VW2, (001) film, about 13 Å thick ({110} on the underlying cubic axes), with Re for the outermost W | PBEsol | work function: 4.8 eV
orthorhombic germanium selenide, nanosheet, N = 2 layers | rev-vdW-DF2 (remark: doubtful) | hole mass (harmonic mean over directions): 0.218 m_e